Simulation summary

HSE predicts that the point defect W_{C} in carbon (Fd-3m) (charge -1, spin 1/2, about D2d symmetry) has a N↑ − N↓ summed over all C atoms of 0.35 electrons and a N↑ − N↓ summed over all W atoms of 0.65 electrons.
RPBE gives diffusion of the interstitial O along the Σ9 (221)[1-10] symmetric tilt grain boundary in CsCl-type RuAl (remark: not checked against measurements) an activation energy for migration along [1-10] of 1.63 eV, an activation energy for migration along [11-4] of 2.05 eV, a lowest-direction migration energy relative to bulk of 0.37 eV and a migration barrier in the easiest direction minus the bulk's, plus the segregation energy of -0.91 eV.
rev-vdW-DF2 gives the surface reaction cyclo[CH(SiH3)CHCHCHCH](ads) → cyclo[CH(SiH2)CHCHCHCH](ads) + H(ads) on Ti5Si3(0001) with mixed Si/Ti termination (remark: this method missed its lab check; the program warned about an electronic state; it probably has a faster way to split) an E_TS − E_IS, with the adsorbed reactant as initial state of 0.36 eV and a TS energy vs. gas-phase reactant of -2.31 eV.
PBEsol (partly with r²SCAN force constants) + T-matrix and Boltzmann transport predicts that interstitial Fe in wurtzite GaN (P63mc) (charge +3, 5 unpaired electrons, no free-carrier scattering, averaged over directions) (remark: the same calculation in r2SCAN missed its lab check on dopants that give free carriers; the defect's scattering is probably a little low; leaves out scattering by the defect's spin or reorientation) has a k_L (300 K, defect conc. 1e17 cm⁻³) of 224 W/(m·K), a phonon thermal conductivity at 300 K and a defect density of 1 × 10¹⁸ cm⁻³ of 218 W/(m·K), a lattice thermal conductivity at 300 K for a defect concentration of 1 × 10¹⁹ cm⁻³ of 179 W/(m·K), a lattice contribution to the thermal conductivity at 300 K with 1 × 10²⁰ defects per cm³ of 95.1 W/(m·K) and a κ_L at 300 K with 1 × 10²¹ defects/cm³ of 38.7 W/(m·K).
transition-state theory on r²SCAN+rVV10 predicts that a single Zn adatom at an A step (with a square microfacet) of Au(111) (remark: this method missed its lab check on barriers) has a single-path rate of adatom descent at the step via the hopping mechanism at 25 °C of 4.6e+09 s⁻¹, a single-path rate of adatom descent at the step via the hopping mechanism at 100 °C of 1.6e+10 s⁻¹ and a single-path rate of adatom descent at the step via the hopping mechanism at 250 °C of 6.9e+10 s⁻¹.
HSE predicts that the point defect Cu_{Al} in B3 aluminum antimonide (remark: this method missed its lab check) has a maximum stable charge state of 0.00 e and a lowest thermodynamically stable charge state of -2 e.
ωB97M-V/SMD//B3LYP-D4 predicts that the aqueous cleavage of the Hf-O bond of Hf(OH)3-OHf(OH)3 (a cluster model of HfO2) by water (no further explicit waters, etchant at 1 mol/L, hydrolysis) (remark: this method missed its lab check; includes the metal's uptake of water; the metal may hold too few waters; forms with a further bridge, which can be much lower, were left out) has a free energy of the pre-reaction complex with respect to the isolated reactants at 25 °C of -18.7 kJ/mol, a ΔG‡ (Hf–O cleavage, 25 °C, vs. separated reactants) of 34.0 kJ/mol and a G(product complex) − G(separated reactants) at 25 °C of 32.9 kJ/mol.
harmonic transition-state theory on RPBE//rev-vdW-DF2 gives the elementary step Mo(NH2)(HI)I2* → Mo(NH2)I2* + HI* on the Mo/N termination of β-Mo2N(001) (remark: the program warned about an electronic state) a log10 of the backward rate constant in site⁻¹ s⁻¹ at 300 °C and unit coverages of 8.6.
GGA-PBEsol predicts that the band of the Hf-O stretch of OH bonded to two Hf (the lower in wavenumber of 2 such; one mode per cell) at the reacting site after the step O-HfCl3* + H2O → O-HfCl2(OH)* + HCl (earlier: HfCl4 binds at O-H and loses Cl as HCl) on hydroxylated monoclinic HfO2(-111) slab carrying 2.3 bridging and 2.3 terminal OH groups per square nanometer (1.3 nm² cell) (remark: such values missed their lab check in r2SCAN+rVV10; the product may have lower forms; less sure, as it couples to atoms that were held) has a harmonic frequency of 427 1/cm.
RPBE//r²SCAN+rVV10 predicts that the reaction O-Si(SiCl3)Cl2* + NH3 → O-SiCl2(NH2)* + SiHCl3 (co-reactant's ligand exchange; following O-H* + Si2Cl6 → O-Si(SiCl3)Cl2* + HCl; the grafted Si is bonded to one O of the surface; SiCl3 = trichlorosilyl) on α-cristobalite SiO2(101) surface with 4.9 single silanol groups/nm² (1.63 nm² cell) (remark: not checked against measurements) has an initial-state adsorption energy ΔE_ads (negative if energetically favourable) of -0.12 eV, a net energy change from isolated reactants to isolated products of -0.85 eV, a net energy change from isolated reactants to isolated products at the most favorable site examined of -1.05 eV, a ΔE_rxn from separated reactants to products still adsorbed on the surface of -0.47 eV and a desorption energy E_des of the gaseous product of -0.38 eV.
r²SCAN+rVV10 predicts that O-deficient orthorhombic Pca2_1 HfO2 with uncompensated vacancies on 3.12% of the O sites (clamped to the polar phase's (111) plane at +2% biaxial strain, in its own lowest orientation, Hf32O62 cell) has an effective coordination number of hafnium of 6.5, an average first-shell bond length of Hf of 2.138 Å, an effective coordination number of oxygen of 3.4 and an average first-shell bond length of O of 2.138 Å.
GGA-PBEsol predicts that the band of the rock of CH3 bonded to Si (mixed with the antisymmetric Si-C stretch of CH3 bonded to Si; the 3rd highest in wavenumber of 3 such; one mode per cell) at the reacting site before the step O-SiMe3* + ZnEt2 → O-ZnEt* + SiMe3Et (earlier: SiMe3(NMe2) binds at O-H and loses NMe2 as HNMe2) on OH-terminated α-Al2O3(0001) with 15.3 bridging OH nm⁻² (1.4 nm² cell) (remark: not checked against measurements) has a surface-normal component of the infrared intensity per cell of 0.7 km/mol.
r²SCAN ΔSCF gives an O atom (neighbours Zn at 2.11 Å (which has 4 O), In at 2.14 Å (6 O), In at 2.23 Å (5 O), In at 2.26 Å (5 O)) in indium zinc oxide (amorphous, 1 In per 1 Zn) (defect-free, quenched sample 7) (remark: not checked against measurements; a learned potential made the glass) an O 1s core-level shift (CLS) from the mean O binding energy in the pristine film of 0.25 eV.
r²SCAN predicts that a Zn atom (bonded to 4 O at 1.90 to 2.07 Å) (the higher in coupling of 2 such) in amorphous Ga-Zn oxide (Ga:Zn = 1:5) (defect-free, quenched sample 3) (remark: such values missed their lab check; a learned potential made the glass) has a C_Q(⁶⁷Zn) of 27.1 MHz and a quadrupole asymmetry parameter η of 0.23.
r²SCAN predicts that the H_{i}–Ta_{Hf} pair in HZO (Pc) (polar orthorhombic phase, Hf and Zr in alternate (001) planes, charge 0, atom: O with 1 Ta at 2.06 Å, 1 Hf at 2.08 Å and 1 Zr at 2.14 Å, 2.1 Å from the defect) has a ground-state partial charge on oxygen from Bader analysis of -1.28 e and a defect-induced change in the Bader charge on oxygen of 0.04 e.
r²SCAN + transition-state theory gives interstitial H in amorphous In-Ga-Zn-O with an In:Ga:Zn atomic ratio of 1:1:4 (mean over sites) (remark: a learned potential made the glass; not checked against measurements) a log10 k_hop(100 °C) in s⁻¹, minimum-E_a H⁺ transfer to a neighbouring O, defect charge +1 of 5.8 and a log10 k_hop(250 °C) in s⁻¹, minimum-E_a H⁺ transfer to a neighbouring O, defect charge +1 of 7.8.